crystal; space group; theory; result; experimental value
niobium dioxide; P2_1/c, No. 14; hybrid DFT (HSE06); "calculated min. direct gap 1.17 eV; calculated electronic band gap Eg with SOC included 1.01 eV"; NbO2 (I41/a): band gap 0.88 eV
EuCr(PO4)2; C2/c; hybrid DFT (HSE06); calculated min. direct gap 1.04 eV; -